Calculated properties

At the r2SCAN+rVV10 level, C10H16CdN2O4S4 in P-1 shows a formation energy from the elements of -0.29 eV per atom.
According to r2SCAN+rVV10, C28H26Mn2N4O10 in P-1, #2 has a C11 of 33.5 GPa, a C12 of 20.1 GPa, a C13 of 17.4 GPa, a C22 of 36.8 GPa, a C23 of 21.2 GPa and a C33 of 38.1 GPa.
According to r²SCAN, Sr4Nb2O9 in P63/m has an electron DOS effective mass of 2.7 m₀, an effective conduction band density of states (300 K) of 1.1e+20 cm⁻³, a gap to the next-higher conduction band of 0.00 eV, an effective mass of a hole (m*h) of 5.3 m₀, a density-of-states mass md* for holes of 11 m₀ and an effective density of states at the valence band edge at 300 K of 9.1e+20 cm⁻³.
According to r²SCAN, lanthanum gold germanide (LaAu4Ge) in Cmcm, #63 has an interband imaginary permittivity ε″ at 0.5 eV of 87, an interband imaginary permittivity ε″ at 0.75 eV of 60, an interband imaginary permittivity ε″ at 1 eV of 38, an interband imaginary permittivity ε″ at 1.25 eV of 27, an interband imaginary permittivity ε″ at 1.5 eV of 21 and an interband imaginary permittivity ε″ at 2 eV of 19.
At the r2SCAN+rVV10 level, rubidium lanthanum titanium sulfide (RbLaTiS4) in P2_1/m, #11 shows a hole eff. mass (b direction) of 0.62 m₀, a hole effective mass at 18° from the a axis of 2.6 m₀ and an effective hole mass along a direction tilted 18° from the normal to the a–b plane of 8.7 m₀.
At the r2SCAN+U level, cerium titanium fluoride (CeTiF7) in P2_1, #4 shows an effective mass of electrons of 11.00 m₀.
At the r2SCAN+rVV10 level, C15H13NO3 in P-1, #2 shows a NN C–H separation of 1.08 Å, a NN C–O separation of 1.21 Å, a shortest C–C distance of 1.37 Å and a NN C–N separation of 1.38 Å.
At the r2SCAN shifted to the HSE06 gap level, Li2(SH)(SeH) in Pm shows an index of refraction along b at a wavelength of 589 nm of 1.81, a refractive index along the c axis at 589 nm of 1.83 and a refractive index along a* (λ = 589 nm) of 1.88.
According to r²SCAN, ordered NiGe0.5Si0.5 in Pmn2_1, #31 has a n(Ni 3d) per atom summed over filled states of 8.9, an occupied Ni 3d band center relative to the Fermi level of -2.82 eV, a n(Ge 4s) per atom summed over filled states of 1.5, an occupied Ge 4s band center relative to the Fermi level of -9.30 eV, a n(Ge 4p) per atom summed over filled states of 2.9 and an occupied Ge 4p band center relative to the Fermi level of -4.42 eV.
According to r²SCAN, BaSrCeBiO6 in P-1, #2 has a mean atoms-in-molecules (AIM) basin volume for Ba of 23.4 Å^3, a mean atoms-in-molecules (AIM) basin volume for Sr of 17.9 Å^3, a mean atoms-in-molecules (AIM) basin volume for Ce of 15.6 Å^3, a mean atoms-in-molecules (AIM) basin volume for Bi of 14.9 Å^3 and a mean atoms-in-molecules (AIM) basin volume for O of 15.4 Å^3.
At the r2SCAN+rVV10 level, cesium lead rhodium chloride (CsPbRhCl6) in P312, #149 shows an electron DOS effective mass of 10 m₀, an effective conduction band density of states (300 K) of 8.4e+20 cm⁻³, a gap to the next-higher conduction band of 0.04 eV, an effective mass of a hole (m*h) of 15 m₀, a density-of-states mass md* for holes of 10 m₀ and an effective density of states at the valence band edge at 300 K of 8.5e+20 cm⁻³.
According to HSE, PtCuSb in Cmce has a theoretical energy gap including spin-orbit interaction of 0.00 eV.
According to r2SCAN+U, silver cobalt fluoride (Ag3CoF6) in Immm, #71 has a zz component of the Co electric-field-gradient tensor in its principal axis system of -0.23 ×10²¹ V/m², a quadrupole asymmetry parameter for cobalt of 0.90, an abs(CQ) for Co of 2.35 MHz and a highest ν_NQR(Co) of 0.461 MHz.
According to r2SCAN+rVV10, La8NSe4S3 in R-3m, #166 has a NN La–N separation of 2.69 Å, a NN La–S separation of 2.89 Å and a NN La–Se separation of 3.02 Å.
According to r2SCAN+rVV10, C5H8N4O4 in Cc, #9 has a shear modulus of 7.4 GPa, a Young's modulus E of 19.8 GPa, a Poisson's coefficient ν of 0.34, a ρ of 1.67 g/cm³, a bulk modulus of 19.5 GPa and an elastic anisotropy (universal index) of 3.2.
According to r²SCAN, Ba2PtAg intermetallic in Amm2, #38 has an average volume per atom of 32.4 Å³ per atom.
According to r2SCAN+U shifted to the HSE06 gap, LiFeCr4O8 in F-43m has a long-wavelength index of refraction of 2.18, an ε∞ of 4.75, a RI at 589 nm of 2.29, a Vd of 11, a threshold energy for direct absorption of 1 per micrometer of 2.90 eV and a theoretical absorption threshold measured from the band-gap energy of 0.17 eV.
At the r²SCAN level, Y3ScRh8 intermetallic in R3m, #160 shows a shortest Rh–Rh distance of 2.61 Å, a NN Y–Rh separation of 3.03 Å and a NN Sc–Rh separation of 3.04 Å.
At the r2SCAN+rVV10 level, RbBiGeSe3 in P21/m shows a theoretical energy band gap of 1.05 eV.
According to r²SCAN, Li8Sb2Po in Immm, #71 has a ⟨q_Bader⟩(Li) of 0.87 e, a ⟨q_Bader⟩(Sb) of -2.55 e and a ⟨q_Bader⟩(Po) of -1.83 e.
According to HSE, strontium lanthanum neptunium oxide (Sr2LaNpO6) in P2_1/c, #14 has a theoretical direct band gap of 3.24 eV.
According to r2SCAN with spin–orbit coupling, NaLiMgSi in F-43m has an electronic band gap at the r2SCAN+SOC level of 0.34 eV.
According to r²SCAN, lanthanum mercury germanide (LaHgGe) in C2/m, #12 has a shortest Ge–Ge distance of 2.56 Å, a NN Hg–Ge separation of 2.86 Å and a NN La–Ge separation of 3.20 Å.
At the r²SCAN level, ScHfFeCu intermetallic in P4mm, #99 shows a magnetic moment per atom of 0.16 Bohr magnetons per atom.